DFT results

## zinc-blende SiC, Ru on the Si site, 3C polytype, charge +1, spin 1/2, about D2d symmetry, nucleus: Si with 4 C at 1.88 to 1.89 Å, 6.17 Å from the atom with the most spin, mean of 4 alike
DD-PBE0 on HSE06 geometries results
net spin on the atom (in its Voronoi cell): 0.002 electrons

## RuAl (Pm-3m), random distribution of Nb on the Al sublattice, 2.8 defects per 100 lattice sites, i.e. 6% of the Al sublattice
PBEsol results
root-mean-square displacement of the atoms from their lattice sites: 0.03 Å
largest principal strain against the perfect crystal at equal volume (in any cell, uncertain by up to 2 points): 0.1 %

## W(NtBu)2(NMe2)2 adsorbed on Ge(100)-(2×1), with one Cl on each dimer atom, molecular adsorption, coverage 0.39 nm⁻²
r2SCAN+rVV10 results
remark: the gap nearly closes, so it's sensitive to the cell and method
shortest nonbonded distance from adsorbate H to surface Cl: 2.81 Å

## bare β-Ga2O3(010), surface Ga atom (bonded to 5 O; 1.7 Å below the adsorbate-free surface's top heavy atom) beside reacted HCl (split into Cl (on Ga) and H (on O)), coverage 0.73 per nm²
r2SCAN ΔSCF on r2SCAN+rVV10 geometries results
remark: its lab check passed, but had no case like this; the surface is metastable, as it has a lower form; its calibration, in a metal, may not carry over; other products may be lower
core-level Ga 2p3/2 binding energy (from the vacuum level of the adsorbate-free surface, calibrated to one measured line): 1123.19 eV

## theta-Al2O3, Mg on the Al site adjacent to Si on the Al site, ground-state structure at each charge state q
HSE06 results
remark: the pair may not be bound; not checked against measurements
transition level above valence band (0/-2): 6.52 eV
pressure coefficient of the transition level's height above the valence band (0/-2): 22 meV/GPa
pressure coefficient of the transition level's depth below the conduction band (0/-2): 24 meV/GPa

## an O vacancy with added 2 H near the interface of Al2O3 on GaN(0001), 0.8 Å into the amorphous Al2O3 from interface 1, the Ga face, (0001), of GaN against Al2O3
r2SCAN results
remark: one site in one model; a lower structure may be missing; the passivant doesn't stay bonded at the defect; a nearby site is lower; a lower state of another sort isn't counted; not checked against measurements
binding energy (positive if bound) relative to 2 free H atoms (Fermi level at the VBM of GaN): 5.42 eV

## TiN (Fm-3m), free-standing 0.63 nm diameter [111] nanowire, 24 atoms per repeat, as Ti12N12
PBEsol on rescaled r2SCAN geometries results
largest atomic magnetic moment: 0.31 μB
lowest atomic magnetic moment (negative if opposed to the largest): -0.18 μB
net sum of the atomic magnetic moments (per 24-atom cell): 0.45 μB

## hexagonal La2O3 (P-3m1), Cu on the La site, charge +2, spin 1, about C1 symmetry, nucleus: O with 3 La at 2.28 to 2.36 Å, 3.23 Å from the atom with the most spin
PBEsol on HSE06 geometries results
remark: a lower, rearranged state exists
isotropic ¹⁷O hyperfine coupling a: -3.46 MHz
axial ¹⁷O hyperfine coupling b (A∥ = a + 2b): -7.77 MHz
quadrupole coupling eQVzz/h of ¹⁷O: -2.55 MHz
net spin on the atom (in its Voronoi cell): 0.141 electrons